| Crystal | Case | Theory | Electron work function [eV] | expt. |
|---|---|---|---|---|
| delta-WN(112̄0) surface | 8.6 Å slab | PBEsol | 4.56 | WN (phase not stated): work function 5 eV |